Calculated properties

When Sn-substituted perovskite SrHfO3 (6 Sn on Hf sites per 8 formula units) (single SQS cell, stress σ = 0, SG P-1, pseudocubic setting with a ≤ b ≤ c) is calculated with PBEsol on r2SCAN+rVV10 geometries (remark: not checked against measurements), the mean Born effective charge of Sr along a is 2.50 e, the mean Born effective charge of Sr along b is 2.55 e, the mean Born effective charge of Sr along c is 2.54 e, the mean Born effective charge of Sn along a is 4.33 e, the mean Born effective charge of Sn along b is 4.33 e and the mean Born effective charge of Sn along c is 4.32 e.